Calculated properties

Calculations on AgTi₂NbS₆ (space group No. 148) with r2SCAN+rVV10 yield a density of 4.21 g/cm³, an energy above competing phases of 45 meV/atom, a cohesive energy of 5.07 eV/atom and a states at Fermi level of 0.52 per eV per atom.

With PBEsol, we obtain for RaPdP (space group No. 14) a density of 7.87 g/cm³.

Calculations on MgPtP (space group Pnma) with PBEsol yield a density of 8.84 g/cm³ and a states at Fermi level of 0.33 per eV per atom.

Calculations on RhIrGa₂ (space group No. 123) with LDA yield a density of 13.57 g/cm³ and a states at Fermi level of 0.44 per eV per atom.

Calculations on YBiO₂Br₂ (space group No. 11) with PBEsol yield a density of 6.49 g/cm³.

Calculations on Cu₂Zn₈S₉ (space group No. 156) with r2SCAN yield a density of 4.32 g/cm³, an energy above competing phases of 24 meV/atom and a cohesive energy of 3.27 eV/atom.

Calculations on InGaS3 (space group Cc) with r2SCAN yield a density of 3.92 g/cm³, an energy above competing phases of -6 meV/atom and a cohesive energy of 3.62 eV/atom.

With r2SCAN+rVV10, we obtain for BaSi (barium monosilicide) (space group No. 63) a density of 4.42 g/cm³, an energy above competing phases of -27 meV/atom, a cohesive energy of 4.08 eV/atom and a states at Fermi level of 0.25 per eV per atom. As measured, BaSi (Cmcm) has a density of 4.433 g/cm³ (X-ray).

Calculations on ScGa3O6 (space group R3) with r2SCAN yield a density of 5.73 g/cm³, an energy above competing phases of 48 meV/atom and a cohesive energy of 5.44 eV/atom.

With r2SCAN+D4, we obtain for TiNF (titanium nitride fluoride) (space group No. 109) a density of 3.64 g/cm³ and an energy above competing phases of 180 meV/atom.

Calculations on HfPS (space group No. 129) with r2SCAN yield a density of 8.04 g/cm³, a cohesive energy of 5.53 eV/atom and a states at Fermi level of 0.268 per eV per atom.

Calculations on SmZnPO (space group No. 129) with r2SCAN yield a density of 6.40 g/cm³ and an energy above competing phases of 28 meV/atom.

With r2SCAN, we obtain for TiCr₃B₄ (space group No. 8) a density of 5.86 g/cm³, a cohesive energy of 5.55 eV/atom and a states at Fermi level of 0.41 per eV per atom.

With r2SCAN, we obtain for PbLa₂S₃F₂ (space group No. 129) a density of 6.11 g/cm³, an energy above competing phases of 18 meV/atom and a cohesive energy of 5.40 eV/atom.

Calculations on LaRuGe (space group No. 129) with PBEsol yield a density of 8.08 g/cm³ and a states at Fermi level of 0.80 per eV per atom.

With r2SCAN, we obtain for AcRu2B2 (space group Fddd) a density of 9.52 g/cm³, an energy above competing phases of -54 meV/atom, a cohesive energy of 6.22 eV/atom and a states at Fermi level of 0.42 per eV per atom.

Calculations on Sc2Rh5B2Te (space group P4/mbm) with r2SCAN yield a density of 8.93 g/cm³, an energy above competing phases of 63 meV/atom, a cohesive energy of 5.78 eV/atom and a states at Fermi level of 0.51 per eV per atom.

Calculations on La₂SmAl₆ (space group No. 191) with r2SCAN yield a density of 4.38 g/cm³ and a states at Fermi level of 0.529 per eV per atom.

With r2SCAN, we obtain for Ba3CaNd8Pd4O20 (space group Fdd2) (no spin) a density of 7.26 g/cm³.

With r2SCAN, we obtain for AcCo₂Ge₂ (space group No. 139) a density of 8.76 g/cm³, an energy above competing phases of -11 meV/atom, a cohesive energy of 4.61 eV/atom and a states at Fermi level of 0.57 per eV per atom.

Calculations on BaCu₂ (space group No. 191) with PBE yield a density of 5.82 g/cm³, an energy above competing phases of 21 meV/atom, a cohesive energy of 3.02 eV/atom and a states at Fermi level of 0.44 per eV per atom.

Calculations on Ni₂RhZn₂ (space group No. 65) with r2SCAN yield a density of 9.59 g/cm³, an energy above competing phases of 54 meV/atom, a cohesive energy of 3.76 eV/atom and a states at Fermi level of 0.57 per eV per atom.

Calculations on Re4As6Se3 (space group R3m) with r2SCAN yield a density of 9.41 g/cm³, an energy above competing phases of -17 meV/atom, a cohesive energy of 4.47 eV/atom and a states at Fermi level of 0.05 per eV per atom.

Calculations on cubic lead magnesium tungstate with r2SCAN yield a density of 9.42 g/cm³, an energy above competing phases of 16 meV/atom and a cohesive energy of 5.32 eV/atom. As measured, Pb2MgWO6 (C2221) has a density of 9190 kg/m³.

Calculations on Rb₃BiBr₆ (space group No. 148) with r2SCAN+rVV10 yield a density of 3.85 g/cm³, an energy above competing phases of 41 meV/atom and a cohesive energy of 2.91 eV/atom. Experimentally, Rb3BiBr6 (phase not stated) has a density of 4.19 g/cm³ (single crystal).

Calculations on EuPb₂As₂ (space group No. 164) with r2SCAN+rVV10 yield a density of 7.97 g/cm³, an energy above competing phases of 11 meV/atom, a cohesive energy of 3.63 eV/atom and a states at Fermi level of 0.14 per eV per atom.

With r2SCAN, we obtain for LaNiGaGe₂ (space group No. 44) a density of 7.32 g/cm³, a cohesive energy of 4.51 eV/atom and a states at Fermi level of 0.344 per eV per atom.

Calculations on NiS2 (space group C2/c) with r2SCAN+rVV10 yield a density of 4.47 g/cm³, an energy above competing phases of 152 meV/atom, a cohesive energy of 3.99 eV/atom and a states at Fermi level of 0.10 per eV per atom. As measured, NiS2 (Pa-3) has a density of 4.435 g/cm³ (300 K).

Calculations on cubic indium zinc sulfide (space group No. 227) with r2SCAN+rVV10 yield a density of 4.72 g/cm³, an energy above competing phases of -9 meV/atom and a cohesive energy of 3.59 eV/atom. When ZnIn2S4 (Fd-3m) is measured, the density is 4.74 g/cm³ (spinel, prepared at 40 kbar and 670 K, quenched).

Calculations on HfGeAs (space group P4/nmm) with PBEsol yield a density of 10.02 g/cm³ and a states at Fermi level of 0.34 per eV per atom.

Calculations on ThSnBr₆ (space group No. 148) with r2SCAN+rVV10 yield a density of 4.93 g/cm³ and a cohesive energy of 3.83 eV/atom.

With r2SCAN, we obtain for Cu4Zn4Sc2S9 (space group P3m1) a density of 4.25 g/cm³, an energy above competing phases of 32 meV/atom, a cohesive energy of 4.00 eV/atom and a states at Fermi level of 0.07 per eV per atom.